DFT results

C4H6O2S2 (P-1) was studied in r²SCAN+rVV10, where its C 2p electron count per atom (filled states) equals 2.6, its VBM-referenced center of mass of the occupied C 2p partial DOS equals -6.17 eV, its H 1s electron count per atom (filled states) equals 0.6, its VBM-referenced center of mass of the occupied H 1s partial DOS equals -6.44 eV, its O 2p electron count per atom (filled states) equals 4.5 and its VBM-referenced center of mass of the occupied O 2p partial DOS equals -5.33 eV.
RbTl2ScF6 (P21/c) was studied in r²SCAN with spin–orbit coupling, where its valence-band spin splitting Δ_v equals 0.00 meV, its valence-band spin-splitting coefficient α equals 0.00 eV Å, its energy separation of the spin-split conduction bands equals 0.00 meV and its spin-splitting coefficient α for conduction electrons equals 0.00 eV Å.
trigonal Al2PrSi2 (P-3m1) was studied in DFT-r2SCAN, where its optical reflectivity R at 450 nm equals 49 %, its optical reflectivity R at 550 nm equals 45 %, its optical reflectivity R at 633 nm equals 43 % and its optical reflectivity R at 650 nm equals 43 %.
Within r²SCAN+U, monoclinic MgMnO6Y2 (P21/c) is found to have an average volume of yttrium atoms by Bader partitioning of 12.0 Å³, an average volume of magnesium atoms by Bader partitioning of 4.3 Å³, an average volume of manganese atoms by Bader partitioning of 6.5 Å³ and an average volume of oxygen atoms by Bader partitioning of 12.3 Å³.